DFT results

crystal	system	theory	remark	AR_↑ [fΩ m²]	RA_↓ [fΩ m²]
cobalt at the Σ5 [001](310) symmetrical tilt grain boundary in fcc iridium	substituting for Ir, 4.28 solute atoms per nm²	LDA + Landauer transport	the same calculation in r2SCAN missed its lab check on pure metals' clean boundaries; the solute hardly binds there; the solute's site lies off the boundary plane; the functionals differ widely on the added resistance; what a magnetic solute adds depends strongly on the functional; may not be converged	1.42	1.39